Calculated properties

1. CrFeTeO6 [P42nm, no. 102]: r²SCAN+U η_OER 0.80 V, ΔG(OH* → O*) 1.13 eV, Gibbs free energy of OH adsorption 1.08 eV
2. Ge2VO6 [P42/mnm, no. 136]: r²SCAN+U η_OER 0.84 V, ΔG(OH* → O*) 1.20 eV, Gibbs free energy of OH adsorption 0.25 eV